Simulation summary

[r2SCAN] amorphous GaZnO_x (Ga/Zn = 2/1), O atom (bonded to 2 Ga; 2.78 Å from the defect) at an O vacancy holding one H (charge +1; as H on metal; the missing O was bonded to 3 Ga; nearest metals Ga at 1.9 Å, Ga at 2.4 Å, Ga at 2.6 Å, Ga at 3.0 Å and Zn at 3.3 Å) (remark: not checked against measurements; a learned potential made the glass; includes a lasting rearrangement of the glass; without the cell's charged background, about 0.2 eV higher per unit of positive charge; with the core hole its sign may differ): O 1s binding energy shift in the initial-state approximation, relative to the O mean in the pristine film = -0.65 eV, initial-state O 1s core-level shift (CLS) from the same atom's binding energy in the pristine structure = -0.40 eV
[r2SCAN+rVV10 on rev-vdW-DF2 geometries] bare Rh(111), ordered monolayer of the thiol C4H10S (R-SH → RS* + ½ H2, R = butyl) (remark: this kind of calculation missed its lab check): most favourable monolayer density in terms of energy per molecule (of 4.02, 4.6 and 5.36) = 4.02 molecules/nm²
[HSE06-D3//r2SCAN+rVV10] AlMe2Cl adsorbed on a free monolayer of MoS2, with one top S in 16 missing, undissociated, 0.72 molecules/nm² (remark: not checked against measurements; counts from the monomer, though the vapour can be largely dimers): adsorption energy E_ads (negative = exothermic) = -0.97 eV
[PBE0-D3(BJ)//ωB97X-D3(BJ)] reaction GaHF(g) + e⁻ → GaH⁺(g) + F⁻(g) + e⁻ (remark: not checked against measurements): reaction threshold energy from thermochemistry at 0 K = 9.14 eV
[r2SCAN+rVV10] polar orthorhombic (Pca21) HfO2 with Ti on 18.8% of the cation sites, stress-free, one quasi-random Hf26Ti6O64 cell, lowest unconstrained path found for polarization reversal in 32 formula units (remark: not checked against measurements; the saddle is unconfirmed): ferroelectric switching barrier = 29.3 meV per formula unit
[r2SCAN-D4//ωB97X-D3(BJ)] the gas-phase dissociative ionization e⁻ + HfCp(OH)3 → Hf(OH)3⁺ + Cp + 2 e⁻ (remark: not checked against measurements): reaction threshold energy from thermochemistry at 0 K = 10.41 eV
[PBEsol on r2SCAN geometries] Ru on Ta's site in amorphous Ni50Ta50, mean over sites (remark: not checked against measurements; a learned potential made the glass; only 2 sites gave a value; sites were chosen for an easy hop of the host's atom): energy gained on bringing a Ta vacancy from far away to a neighbouring site = -0.55 eV, barrier to jump into a neighbouring Ta vacancy = 0.65 eV
[B3LYP-D4/C-PCM] the fourth transition state in the aqueous cleavage of the Hf-O bond of Hf(OH)3-OHf(OH)3 (a cluster model of HfO2) by two HF, 3 further explicit waters, etchant at 1 mol/L, its parts already together, a path on which the metal first binds the new group; at this point: Hf-O breaks: Hf(central)–O(leaving) bond length = 3.068 Å, imaginary-mode frequency ν_i (magnitude) = 86 cm-1
[r2SCAN+rVV10] a free-standing (001) film of 4 cation layers cut from monoclinic (P21/c) ZrO2, with 2 × (O replaced by 2 F) on each face per 27 Å² cell (remark: not checked against measurements): mean cation Bader charge Q_B in cation layer 1 from the surface, averaged over the upper and lower faces = 2.77 e, mean cation Bader charge Q_B in cation layer 2 from the surface, averaged over the upper and lower faces = 2.68 e
[PBEsol] Ga-substituted polar orthorhombic Hf0.5Zr0.5O2 with Ga on 6.25% of cation sites and 1.56% of the O sites vacant to compensate it, 0% biaxial strain relative to the polar phase's (111) plane, lowest-energy orientation for this phase, one Hf15Zr15Ga2O63 SQS cell (remark: not checked against measurements): shortest edge length of the pseudo-cubic unit cell = 5.022 Å, b_pc (a_pc ≤ b_pc ≤ c_pc) = 5.048 Å, longest pseudocubic lattice constant = 5.237 Å
[r2SCAN] In-Ga-Zn oxide (amorphous, 2:3:1 metal atomic ratio), O atom (bonded to 2 In and 1 Ga at 1.84 to 2.10 Å), quenched, defect-free, sample ID 2 (remark: such values missed their lab check; a learned potential made the glass): nuclear quadrupole coupling constant C_Q of ¹⁷O = 4.89 MHz, EFG tensor asymmetry = 0.45
[transition-state theory on optB88-vdW//r2SCAN+rVV10] bare Ru(0001), pentakis(dimethylamido)tantalum adsorbed on a full inhibitor layer of butanethiol (bound by BuSH → C4H9S* + ½ H2; 5.7 per nm²), 1.57 nm² cell (remark: not checked against measurements; with estimated vibrations): log10 of the rate coefficient for molecular desorption in s⁻¹ at 150 °C = 10.4, log10 of the rate coefficient for molecular desorption in s⁻¹ at 250 °C = 12.2
[optB88-vdW//r2SCAN+rVV10] bare tungsten(110), reaction CH3S* → CH3* + S* at a full inhibitor layer of methanethiol (bound by MeSH → CH3S* + ½ H2; 8.1 per nm²), A = 1.48 nm² per cell (remark: r2SCAN+rVV10 missed its lab check on layers' densities and losses; a higher saddle may lie on the way; other bonds change too): activation energy = 0.92 eV
[HSE06] MgNi6Ge6 in P6/mmm, r2SCAN structure: average carrier speed at the Fermi level = 5.32 ×10⁵ m/s
[r2SCAN] hexagonal ZnO in No. 186, hexagonal wurtzite: Bader charge of Zn (on the site beside 4 O) = 1.27 e, Bader charge of O (on the site beside 4 Zn) = -1.27 e
[PBEsol] Sc-doped wurtzite GaN with Sc on 8.33% of cation sites, film orientation (0001), biaxial strain -2%, one Ga44Sc4N48 SQS, switching path: uniform, via layered hexagonal: half the switched polarization along c = 138.7 μC/cm2
[r2SCAN+rVV10] initially bare Pt(111), after adsorbing 5.0 O per nm², removal of one surface atom as Pt(g), 0.80 nm² cell (remark: not checked against measurements; an upper bound): energy required for removal at the least strongly held site found, any ligands being taken from the surface = 6.77 eV
[r2SCAN + T-matrix and Boltzmann transport] diamond cubic Si in Fd-3m, F on Si's site, neutral, 1 unpaired electron, F relaxed off the site, like an interstitial beside a vacancy, 1e20 defects/cm³ (remark: this method missed its lab check; leaves out scattering by the defect's spin or reorientation; rough, as its spin state depends on the k-points; rough, as an atom is too loosely held to be harmonic): phonon thermal conductivity at 200 K = 64.2 W/m-K, phonon thermal conductivity at 400 K = 39.9 W/m-K, phonon thermal conductivity at 600 K = 30.2 W/m-K
[LAK on r2SCAN geometries] amorphous InGaO_x (In/Ga = 1/1), H atom (of a hydroxyl; nearest O at 0.989 and 1.61 Å; its O has In at 2.11 Å (which has 5 O), In at 2.12 Å (6 O)) at interstitial H (charge -1; as a hydroxyl; nearest metals Ga at 2.6 Å, In at 2.6 Å, In at 2.6 Å, In at 2.7 Å and In at 3.2 Å) (remark: such values missed their lab check, which had only other elements; a learned potential made the glass; it may ionize in a larger cell; metals trap two of the electrons, and in HSE06 such forms are almost never as stable as charge +1): C_Q (e²qQ/h) of ²H = 0.211 MHz, EFG tensor asymmetry = 0.06
[PBEsol + Boltzmann transport with a constant mean free path] cubic RbBi2 in No. 227, geometry optimized at the r²SCAN level (remark: the same calculation in r2SCAN missed its lab check; without dispersion, so weakly bound layers or chains may lie too far apart): apparent carrier concentration from the magnitude of the mean Hall coefficient at 295 K = 10.2 ×10²² cm⁻³, carrier Hall mobility normalised to a mean free path of 1 nm at 295 K = 0.408 cm2/V·s
[rev-vdW-DF2] the reaction N2H4* → 2 NH2* on Mo(110): breaking N–N bond length in the transition state = 1.79 Å, TS imaginary mode frequency with a frozen slab (absolute value) = 548 cm-1, total net Bader charge of the adsorbed species in the TS geometry = -0.21 e, ZPE difference between transition state and initial state = -0.10 eV
[optB88-vdW//rev-vdW-DF2] the reaction CH2* → CH* + H* on Ni(111) (remark: the same calculation in rev-vdW-DF2 missed its lab check): intrinsic activation energy of the surface step, from the adsorbed reactant = 0.31 eV
[HSE06 on r2SCAN geometries] amorphous InGaZnO4, In atom (with a share of the trapped electrons; neighbours O at 2.06, 2.31, 2.31 and 2.38 Å; nearest metal Zn at 2.86 Å; 1.63 Å from the defect) at an O vacancy (charge 0; the missing O was bonded to 3 In and 1 Zn; nearest metals Zn at 1.6 Å, In at 1.6 Å, In at 2.3 Å, In at 2.5 Å and Ga at 3.6 Å) (remark: such values missed their lab check, which had only other elements; a learned potential made the glass): ¹¹⁵In C_Q = -350 MHz, EFG tensor asymmetry = 0.53
[DD-r2SCAN] alpha-Al2O3, rhodium at an interstitial site, total spin moment of 0 μB in the -1 charge state and 1 μB in the -2 charge state (remark: the same atoms are lower as another defect; such values missed their lab check): Franck–Condon shift d_FC in charge state -1, from the geometry of charge state -2 = 1.86 eV, Huang–Rhys factor in charge state -1, starting from the geometry of charge state -2 = 50, effective vibrational energy ħΩ of the charge -1 state along the -1/-2 configuration coordinate = 31 meV, effective vibrational energy ħΩ of the charge -2 state along the -1/-2 configuration coordinate = 27 meV, free-to-bound emission linewidth at 0 K (hole capture in charge state -2) = 0.66 eV